Calculated properties

Task: estimate the ωB97M-V/SMD//B3LYP-D4 with no outer waters result for [TeO(C6H5O7)(OH)3]2− in water (octahedral, singlet, ligand bound by 1 alcohol O and 1 carboxyl O, protonated at carboxyl O; ligand, in any protonation state: citrate).
Answer: Wiberg bond order, Te to the alcoholic O of the ligand 0.52, Te–ligand Wiberg bond order (carboxyl O donor) 0.39, Te–oxo Wiberg bond index 0.86, lowest Te–OH WBI 0.61 and maximum tellurium–hydroxide bond order (Wiberg) 0.62